Simulation summary

Within HSE06 (relaxed in HSE06), oxygen vacancy in amorphous In–Zn–O (In:Zn = 1:5) (150-atom cell, configuration 6, Fermi energy at the conduction band edge, ½O<sub>2</sub> reference) (remark: a learned potential made the glass; not checked against measurements; corrected for the glass's own relaxation) is found to have a lowest defect formation energy over all sites, charge state +2 of 1.96 eV and a lowest defect formation energy over all sites, charge state 0 of 2.44 eV.